Computed values

We ran r2SCAN on an O atom (bonded to 2 Ga and 2 Zn; 3.91 Å from the defect) at an O vacancy holding one H (charge +1; as H on metal; the missing O was bonded to 2 Ga and 1 Zn; nearest metals Ga at 1.8 Å, Zn at 2.0 Å, Ga at 2.8 Å, Zn at 3.2 Å and In at 3.3 Å) in amorphous InGaZnO4 (a-InGaZnO4) (remark: not checked against measurements; a learned potential made the glass; without the cell's charged background, about 0.2 eV higher per unit of positive charge; with the core hole its sign may differ) and found that its initial-state O 1s binding-energy shift (relative to its element's mean in the defect-free film) is -0.38 eV and its initial-state O 1s binding-energy shift (relative to the same atom without the defect) is -0.09 eV.